Calculated properties

| crystal | symmetry | method | result |
|---|---|---|---|
| HfAsSe | Immm, No. 71 | r²SCAN | 11 component of the elastic stiffness tensor in Voigt notation 174 GPa; 12 component of the elastic stiffness tensor in Voigt notation 35.0 GPa; 13 component of the elastic stiffness tensor in Voigt notation 64.7 GPa; 22 component of the elastic stiffness tensor in Voigt notation 280 GPa; 23 component of the elastic stiffness tensor in Voigt notation 51.5 GPa; 33 component of the elastic stiffness tensor in Voigt notation 193 GPa |
| CsCoScCl$_{6}$ | C2, No. 5 | HSE | computed minimum direct band gap 4.60 eV |